Task: estimate the PET-OMat-S (machine-learned potential) result for Rb$_2$Na$_2$HfS$_4$ [C222].
Answer: ΔE$_f$ -1.33 eV/atom

Task: estimate the PBEsol result for Sn2Ge5Si [P3m1].
Answer: ΔE$_f$ 0.07 eV/atom

Q: What does LDA give for LiRhS$_2$ [P$\bar{3}$m1] (remark: doubtful: it includes the strain energy of another functional's geometry)?
A: The ΔE$_f$ is -0.97 eV/atom.

Q: What does PET-OMAD-S (machine-learned potential) give for cubic perovskite cesium calcium chloride [Pm$\bar{3}$m]?
A: The ΔE$_f$ is -2.34 eV/atom.

Task: estimate the GAM result for RbO2Cl [C2/c] (remark: doubtful: it includes the strain energy of another functional's geometry).
Answer: ΔE$_f$ -0.60 eV/atom

Q: What does LDA give for Sc$_3$TlIn$_2$Te$_6$ [C2/m]?
A: The ΔE$_f$ is -0.91 eV/atom.

Task: estimate the HSE06 result for Cu$_2$GaBS$_4$ [I$\bar{4}$].
Answer: ΔE$_f$ -0.59 eV/atom

Q: What does PBEsol give for Hf$_3$ScPd$_2$Au$_6$ [I4mm]?
A: The ΔE$_f$ is -0.76 eV/atom.